Relaxed structures from a DFT study of these cases:
- the reaction Sc(CF3COO)2* + CF3COOH(g) → Sc(CF3COO)3* + H* (on O) at a top Sc atom (originally bonded to 5 O) on bare bixbyite Sc2O3(111)
- the reaction Sc(CF3COO)3* + 3 H* (on O) → Sc vacancy holding 3 H + Sc(CF3COO)3(g) at a top Sc atom (originally bonded to 5 O) on bare bixbyite Sc2O3(111)
- the reaction Sc* + 3 CF3COOH(g) → Sc vacancy holding 3 H + Sc(CF3COO)3(g) at a top Sc atom (originally bonded to 5 O) on bare bixbyite Sc2O3(111)
- the etch reaction 1/2 Sc2O3(s) + 3 CF3COOH(g) → Sc(CF3COO)3(g) + 1.5 H2O(g) of bulk Sc2O3 (Ia-3)
- a top Sc atom (originally bonded to 5 O) carrying 2 CF3COO (the surface has 2 H on its O atoms) on bare bixbyite Sc2O3(111)
- a top Sc atom (originally bonded to 5 O) carrying 3 CF3COO (the surface has 3 H on its O atoms) on bare bixbyite Sc2O3(111)

They can include metastable forms and reference structures, such as a clean host or a free molecule. Learned potentials proposed many of the starting structures, and made any amorphous part.

A slab (6 C, 9 F, 3 H, 78 O and 48 Sc atoms), relaxed in r2SCAN+rVV10 with the first 34 atoms held:
144
Lattice="13.8763 0 0 6.9381 12.0172 0 0 0 27.5" pbc="T T F"
O 6.898 2.085 6
O 8.621 4.931 6
O 5.295 5.001 6
O 10.243 1.831 6.31
O 3.403 2.231 6.31
O 7.169 7.955 6.31
O 14.059 1.939 6.417
O 8.526 10.889 6.417
O 19.044 11.206 6.417
O 15.714 4.765 6.463
O 10.146 8.044 6.463
O 15.769 11.226 6.463
Sc 6.938 4.006 6.726
Sc 1.949 0.896 6.787
Sc 12.126 1.24 6.786
Sc 6.74 9.881 6.786
Sc 5.207 1.409 6.898
Sc 10.053 3.804 6.898
Sc 5.555 6.804 6.898
Sc 8.414 1.132 7.011
Sc 13.979 3.92 7.026
Sc 3.711 4.165 7.011
Sc 8.689 6.721 7.011
Sc 10.282 9.968 7.026
Sc 17.368 10.146 7.026
O 13.538 6.071 7.293
Sc 15.597 6.64 7.262
Sc 11.828 7.207 7.261
O 15.726 8.689 7.293
O 12.365 9.275 7.293
Sc 14.204 10.188 7.261
O 12.027 3.328 7.557
O 18.856 8.752 7.557
O 10.745 11.954 7.557
O 6.601 0.069 7.705
O 10.494 5.682 7.747
O 3.707 6.266 7.716
O 5.395 3.073 7.981
O 8.527 3.111 7.99
O 6.912 5.818 7.997
O 12.189 0.888 8.802
O 1.586 1.017 8.767
O 7.015 10.142 8.803
O 14.178 3.922 9.048
O 10.146 9.759 9.044
O 3.175 4.014 9.141
O 17.28 10.354 9.073
O 8.85 0.706 9.202
O 8.827 7.298 9.224
O 15.409 6.791 9.287
O 12.041 7.287 9.278
O 14.171 9.938 9.28
Sc 12.336 2.9 9.61
Sc 12.162 9.347 9.58
Sc 19.055 9.283 9.603
Sc 10.209 11.896 9.558
Sc 6.94 0.001 9.722
Sc 13.895 0.036 9.74
Sc 13.575 5.871 9.657
Sc 3.488 5.991 9.743
Sc 15.896 8.834 9.652
Sc 10.387 6.039 9.773
Sc 1.801 2.762 9.919
Sc 8.622 2.67 9.95
Sc 4.987 3.159 9.951
Sc 7.193 6.119 9.955
Sc 8.386 9.121 10.044
Sc 10.644 0.171 10.06
O 6.679 1.982 10.258
O 8.769 4.766 10.265
O 5.353 5.195 10.334
O 17.649 7.971 10.305
O 11.982 11.282 10.334
O 11.951 4.747 10.413
O 3.586 1.71 10.53
O 6.585 8.031 10.498
O 10.583 2.182 10.669
O 13.757 1.853 10.814
O 19.367 11.112 10.813
O 8.623 11.188 10.769
O 12.237 8.876 11.55
O 13.932 6.178 11.623
O 15.623 9.093 11.701
O 14.18 11.839 11.718
O 15.792 3.362 11.828
O 17.108 5.878 11.788
O 10.25 6.408 11.835
O 8.352 2.907 12.121
O 5.284 3.219 12.137
O 8.546 8.833 12.157
O 17.18 11.896 12.154
Sc 8.936 4.89 12.277
O 7.128 5.941 12.286
Sc 6.693 1.692 12.388
Sc 5.038 5.136 12.432
Sc 17.13 7.855 12.471
Sc 12.348 10.876 12.467
Sc 3.546 2.114 12.639
Sc 12.15 5.263 12.557
Sc 6.694 7.946 12.557
O 18.839 9.117 12.586
Sc 10.034 2.032 12.747
Sc 14.3 2.285 12.697
Sc 10.751 8.183 12.709
Sc 8.903 10.956 12.739
Sc 15.412 5.202 12.839
Sc 13.897 8 12.831
Sc 18.897 11.03 12.755
Sc 15.404 10.837 12.898
O 10.594 3.95 13.047
O 5.012 0.777 13.059
O 1.914 0.942 13.089
O 13.682 4.088 13.318
O 10.593 10.179 13.265
O 12.508 1.203 13.528
O 12.19 7.079 13.558
O 15.562 7.081 13.573
O 13.768 9.928 13.555
O 4.954 6.8 13.66
O 8.299 0.891 13.825
O 3.36 4.057 13.838
O 7.12 10.645 13.942
O 16.651 9.779 14.356
C 12.023 1.619 14.649
H 4.977 7.042 14.59
O 7.054 8.535 14.686
H 8.294 0.995 14.781
H 3.524 4.133 14.782
C 7.26 9.739 14.836
O 10.828 1.773 14.865
O 18.489 10.876 14.979
C 17.539 10.103 15.182
F 14.287 1.973 15.3
C 13.021 1.957 15.78
F 8.401 11.382 16.127
C 7.795 10.196 16.219
F 12.761 3.142 16.312
F 18.325 8.326 16.5
C 17.485 9.393 16.556
F 12.958 1.03 16.735
F 8.678 9.306 16.679
F 16.272 8.944 16.845
F 6.793 10.288 17.095
F 17.896 10.188 17.54

A molecule (6 C, 9 F, 6 O and 1 Sc atoms), relaxed in r2SCAN+rVV10:
22
pbc="F F F"
Sc -0.02 0.016 -0.002
O -1.12 0.92 1.578
C -0.572 2.02 1.28
C -0.933 3.261 2.122
F -0.535 3.069 3.384
F -0.348 4.354 1.648
F -2.256 3.44 2.115
O 0.253 2.114 0.334
O 0.572 -0.068 -2.053
C -0.65 -0.145 -2.357
C -1.039 -0.313 -3.84
F -0.957 -1.614 -4.154
F -0.208 0.367 -4.626
F -2.282 0.101 -4.059
O -1.555 -0.126 -1.478
O 1.793 -0.681 0.902
C 1.231 -1.797 1.053
C 1.987 -2.964 1.721
F 2.014 -4.013 0.893
F 3.233 -2.623 2.025
F 1.35 -3.321 2.84
O 0.042 -1.999 0.673
